PbNbF6 (Fm-3m, No. 225), Ta substitutional on Nb (TaNb), 1-in-4 replacement / r2SCAN / D(E) averaged from about 0.4 eV below to about 0.4 eV above E_F 1.016 states/eV per atom
BaCaN4 (C2, No. 5), O substitutional on N (ON) (site 2 of 2), 1-in-16 replacement / MGGAC / D(E) averaged from about 0.4 eV below to about 0.4 eV above E_F 0.473 states/eV per atom
FeCo4Ni3B4 (Amm2, No. 38), Ga substitutional on Ni (GaNi) (next to 4 B, 6 Co, 1 Fe and 4 Ni), 1-in-9 replacement / r2SCAN / D(E) averaged from about 0.4 eV below to about 0.4 eV above E_F 0.581 states/eV per atom / spin polarization near the Fermi level -47.77 % / total magnetic moment per cell 23.18 μB / largest local magnetic moment (spin contribution) 2.715 μB
B2 IrAl, Au substitutional on Al (AuAl), 1-in-16 replacement / PBEsol / D(E) averaged from about 0.4 eV below to about 0.4 eV above E_F 0.209 states/eV per atom
Pt5TlP (P4/mmm, No. 123) / HISS / D(E) averaged from about 0.4 eV below to about 0.4 eV above E_F 0.156 states/eV per atom
Zr2Ti4NbN7 (R-3m, No. 166), Sn substitutional on Ti (SnTi) (site 2 of 2), with 8.33% tin / optB88-vdW / D(E) averaged from about 0.4 eV below to about 0.4 eV above E_F 0.418 states/eV per atom
NaCl-type ytterbium phosphide / HSE12s / D(E) averaged from about 0.4 eV below to about 0.4 eV above E_F 0.906 states/eV per atom
Fe2Rh6B (Fm-3m), Ga substituting for B, 1 in 4 / r2SCAN / D(E) averaged from about 0.4 eV below to about 0.4 eV above E_F 0.739 states/eV per atom / spin polarization near the Fermi level 8.20 % / total magnetic moment per cell 37.16 μB / largest local magnetic moment (spin contribution) 3.589 μB
B3N2As (P3m1, No. 156), Ge substitutional on As (GeAs) (site 2 of 2), 1-in-8 replacement / HSE06 / D(E) averaged from about 0.4 eV below to about 0.4 eV above E_F 0.063 states/eV per atom
PtPd4Se8 (R-3m) / PBEsol / D(E) averaged from about 0.4 eV below to about 0.4 eV above E_F 0.428 states/eV per atom
Ti2MnSe4S2 (C2/m, No. 12) / rVV10 / D(E) averaged from about 0.4 eV below to about 0.4 eV above E_F 0.375 states/eV per atom / spin polarization near the Fermi level -11.69 % / largest local magnetic moment (spin contribution) 2.731 μB / E_mix (ref. Ti2MnSe6 and Ti2MnS6, both C2/m) -3.493 meV/atom
β-Ti3Au / SOGGA / D(E) averaged from about 0.4 eV below to about 0.4 eV above E_F 1.118 states/eV per atom